First-principles data

(100) surface of body-centered cubic tungsten with 8.1 carbon atoms per square nanometer randomly deposited and then annealed, mean of 2 realizations, slab cross-section 161 Å² / r²SCAN (remark: not checked against measurements; the bare face reconstructs in this cell) / share of surface-reflected electrons that conserve k∥: 0.41 / fraction of electrons reflected into a different band: 0.39
bcc Mo(100) under a thin melt-quenched Ta layer, layer of 30 atoms per nm², mean of 2 samples, 159 Å² surface cell / r²SCAN (remark: not checked against measurements; a learned potential made the layer; the bare face reconstructs in this cell; so thin a layer can crystallize, which makes the result depend on the cell) / share of surface-reflected electrons that conserve k∥: 0.69 / fraction of electrons reflected into a different band: 0.39
(111) face of face-centered cubic copper with 0.5 monolayer of copper adsorbed at random lattice positions, mean of 2 realizations, slab cross-section 89 Å² / r²SCAN (remark: not checked against measurements) / share of surface-reflected electrons that conserve k∥: 0.37 / fraction of electrons reflected into a different band: 0.00
H/Ir(111) (fcc Ir) at 7.8 H atoms/nm² after random deposition and annealing, mean of 2 realizations, slab cross-section 102 Å² / r²SCAN (remark: not checked against measurements) / share of surface-reflected electrons that conserve k∥: 0.51 / fraction of electrons reflected into a different band: 0.50
atomic oxygen on the silicon-terminated (001) facet of NiSi in the MnP structure (one adatom per cell), termination whose next layer down is (Ni) at a depth of 0.59 Å, periodic surface cell of 103 Å² / r²SCAN (remark: not checked against measurements; the bare face reconstructs in this cell; includes a change of the whole surface's reconstruction) / share of surface-reflected electrons that conserve k∥: 0.43 / fraction of electrons reflected into a different band: 0.46